First-principles data

Compound  Symmetry  Theory  Remark  E_f [eV atom⁻¹]
BaZnGe  P6̄m2, No. 187  OFR2  -  -0.56
Au₃AgBi₂  I4/mmm, No. 139  SevenNet-0 (machine-learned potential)  -  0.08
SrMgGa3  I-4m2  GGA-PBEsol  -  -0.42
YPtAu2  P4/mmm  optB86b-vdW  -  -0.70
ilmenite-type calcium metaplumbate  -  r2SCAN+rVV10  -  -2.02
Rh₄AlGaSi₄  C2/m, No. 12  r2SCAN+rVV10  doubtful: it includes the strain energy of another functional's geometry  -0.65
half-Heusler TaPtGa  -  GGA-PBEsol  -  -0.58
MgZrCuAg  F4̄3m, No. 216  PET-OMAD-S (machine-learned potential)  -  -0.14